First-principles data

crystal; symmetry; case; method; remark; result
YSb3S6; P21/m; (101) surface; r2SCAN+rVV10; -; surface energy 0.3 J/m²
Ti4Cr2Ge5; Ibam; -; PBEsol+DMFT at 600 K with a fixed double counting, paramagnetic; -; "paramagnet's gap by DMFT 0.0 eV; mass enhancement by DMFT 1.43; electronic heat capacity coefficient γ by DMFT, per formula unit 29.3 mJ/(mol K²); instantaneous local moment by DMFT 2.174 μB; lasting local moment by DMFT 0.74 μB"
MnFeNb4O12; P21212; -; r2SCAN+U; -; "largest atomic moment 4.19 μB; magnetisation 0.00 T; lead of parallel spins over the best other order -1 meV per magnetic atom"
Cu9(PO4)8; P-1; -; r2SCAN+U; not an altermagnet; "spin polarisation of a current along its best direction 0.00 %; largest altermagnetic splitting 0.00 eV; mean altermagnetic splitting 0.000 eV"
YReFe11; Imm2; (100) surface; DFT (r2SCAN); -; surface energy 2.2 J/m²
Fe4Ir; I4/m; -; DFT (r2SCAN); -; "largest atomic moment 2.94 μB; magnetisation 2.25 T; size of the spin polarisation at Fermi level 18 %; lead of parallel spins over the best other order 115 meV per magnetic atom"
MgSn2O3; Pnma; -; hybrid DFT (HSE06); -; net magnetic moment 0.0 μB per atom
CaMn16O32; P1; -; r2SCAN+U; -; formation energy -1.9 eV per atom
TiSn9O20; C2/m; -; hybrid DFT (HSE06); -; computed band gap with spin-orbit coupling 3.26 eV
Ti2Pd3; Cmcm; -; PBEsol+DMFT at 600 K with a fixed double counting, paramagnetic; -; "paramagnet's gap by DMFT 0.0 eV; mass enhancement by DMFT 1.21; electronic heat capacity coefficient γ by DMFT, per formula unit 10.9 mJ/(mol K²); instantaneous local moment by DMFT 1.627 μB; lasting local moment by DMFT 0.21 μB"
P2Cl4; P21/c; (30-4) surface; r2SCAN+rVV10; -; surface energy 0.1 J/m²
NiPt8; I4/mmm; (301) surface; DFT (r2SCAN); -; surface energy 1.7 J/m²